Simulation summary

PtSbSe (Pmn2₁), (1 0 0) facet, 10.2 Å film by r²SCAN+D3(BJ) → density of states within about 0.2 eV of the Fermi level 0.396 states/eV per atom
Ag₅In₂Sn₂ (P1̄), (0 1 0) facet, 20.3 Å film by HISS → density of states within about 0.2 eV of the Fermi level 0.307 states/eV per atom
hexagonal CoS, (101̄0) facet, 14.3 Å film by r²SCAN → density of states within about 0.2 eV of the Fermi level 0.694 states/eV per atom
Sc₂IrPt (P4/mmm), (1 1 0) facet, 4.5 Å film by r²SCAN (remark: doubtful) → density of states within about 0.2 eV of the Fermi level 0.634 states/eV per atom
Ta₂W₉Mo, (101̄0) thin film, about 8 Å thick ({211} on the underlying cubic axes), with Re for the outermost W by r²SCAN → density of states within about 0.2 eV of the Fermi level 0.786 states/eV per atom
Pt₅Cu (P4/mmm), (1 1 0) facet, 3.9 Å film by r²SCAN (remark: doubtful) → density of states within about 0.2 eV of the Fermi level 1.419 states/eV per atom
RhCo (P3̄m1), (101̄0) facet, 11.3 Å film by HISS → density of states within about 0.2 eV of the Fermi level 0.243 states/eV per atom, spin polarisation near the Fermi level -25.97 %, largest spin moment on one atom 2.363 μB
La₂NiGaSi₂ (Imm2), (1 0 0) facet, 4.1 Å film by r²SCAN → density of states within about 0.2 eV of the Fermi level 0.755 states/eV per atom
InGaAs2 (R-3m), (11-20) surface, 7.7 Å film by r²SCAN+SOC → density of states within about 0.2 eV of the Fermi level 0.245 states/eV per atom
Sc₂FeAg (P4/mmm), (1 1 0) facet, 8.8 Å film by r²SCAN (remark: doubtful) → density of states within about 0.2 eV of the Fermi level 0.872 states/eV per atom
TaPdTe5 (Cmcm), sheet, 2 layers by r²SCAN+D3(BJ) → density of states within about 0.2 eV of the Fermi level 0.278 states/eV per atom
Hf2PdCu (P4/mmm) by r²SCAN → density of states within about 0.2 eV of the Fermi level 0.849 states/eV per atom, mean Fermi velocity 3.444 10⁵ m/s